{"compound": "amorphous InGaZnO4 with a low mass density of 5.53 g cm⁻³", "system": "Ga atom (bonded to 4 O; 3.95 Å from the defect) at an O vacancy holding one H (charge +1; as H on metal; the missing O was bonded to 1 Ga and 3 Zn; nearest metals Ga at 1.9 Å, Zn at 2.1 Å, Zn at 2.7 Å, Zn at 3.3 Å and Zn at 3.4 Å)", "method": "HSE06 on r²SCAN geometries", "remark": "such values missed their lab check; a learned potential made the glass", "nuclear quadrupole coupling constant C_Q of ⁷¹Ga [MHz]": 24.7}